Calculated properties

ωB97X-D3(BJ) run on gaseous HfCl3(NHMe)⁻, doublet, anion of: trichloro(methylamido)hafnium finished: shortest Hf-Cl distance (center to ligand) = 2.437 Å, longest Hf-Cl distance (center to ligand) = 2.459 Å, Hf-N distance = 2.062 Å, smallest Cl-Hf-Cl angle = 95 degrees, largest Cl-Hf-Cl angle = 158 degrees, smallest Cl-Hf-N angle = 90 degrees
ωB97X-D3(BJ) run on gaseous HfCl4(SMe2), name: tetrachloro(dimethyl sulfide)hafnium finished: shortest Hf-Cl distance (center to ligand) = 2.340 Å, longest Hf-Cl distance (center to ligand) = 2.351 Å, Hf-S distance = 2.738 Å, smallest Cl-Hf-Cl angle = 99 degrees, largest Cl-Hf-Cl angle = 121 degrees, smallest Cl-Hf-S angle = 79 degrees
ωB97X-D3(BJ) run on gaseous HfCl4(PMe3)⁺, doublet, cation of: tetrachloro(trimethylphosphine)hafnium finished: shortest Hf-Cl distance (center to ligand) = 2.289 Å, longest Hf-Cl distance (center to ligand) = 2.328 Å, Hf-P distance = 3.358 Å, smallest Cl-Hf-Cl angle = 107 degrees, largest Cl-Hf-Cl angle = 111 degrees, smallest Cl-Hf-P angle = 68 degrees
ωB97X-D3(BJ) run on gaseous HfCl3(NMe2), name: trichloro(dimethylamido)hafnium finished: shortest Hf-Cl distance (center to ligand) = 2.337 Å, longest Hf-Cl distance (center to ligand) = 2.349 Å, Hf-N distance = 1.976 Å, smallest Cl-Hf-Cl angle = 110 degrees, largest Cl-Hf-Cl angle = 112 degrees, smallest Cl-Hf-N angle = 107 degrees
PBE0-D3(BJ) run on gaseous HfCl3(hmds), hmds: bis(trimethylsilyl)amido finished: shortest Hf-Cl distance (centre to ligand) = 2.322 Å, longest Hf-Cl distance (centre to ligand) = 2.335 Å, Hf-N distance (centre to ligand) = 1.987 Å, intrinsic atomic orbital charge on the central Hf = 1.27 e, Bader charge on the central Hf = 2.44 e
ωB97X-D3(BJ) run on gaseous HfCl3(NSi2H6), name: trichloro(disilylamido)hafnium finished: shortest Hf-Cl distance (center to ligand) = 2.329 Å, longest Hf-Cl distance (center to ligand) = 2.342 Å, Hf-N distance = 2.009 Å, smallest Cl-Hf-Cl angle = 108 degrees, largest Cl-Hf-Cl angle = 115 degrees, smallest Cl-Hf-N angle = 101 degrees
PBE0-D3(BJ) run on gaseous HfCl3(O2CH) finished: shortest Hf-Cl distance (centre to ligand) = 2.309 Å, longest Hf-Cl distance (centre to ligand) = 2.323 Å, shortest Hf-O distance (centre to ligand) = 2.151 Å, longest Hf-O distance (centre to ligand) = 2.223 Å, intrinsic atomic orbital charge on the central Hf = 1.38 e, Bader charge on the central Hf = 2.53 e